First-principles data

r2SCAN gives La2Pt2CuAuZn4 in P-4m2 (+1.5% uniaxial strain along [110]) a lattice constant a of 4.177 Å, a lattice constant c of 11.15 Å, a density of 10.17 g/cm³, a mean distance to the nearest neighbour of 2.678 Å, a shortest distance from Cu to its first shell of neighbours of 2.543 Å and a longest distance from Cu to its first shell of neighbours of 2.543 Å. r2SCAN+rVV10 predicts that Sn2NiF6 in P-3 (AFM, alternating (0001) planes) has a lattice constant a of 5.800 Å, a lattice constant c of 4.266 Å, a density of 5.478 g/cm³ and a mean distance to the nearest neighbour of 2.079 Å.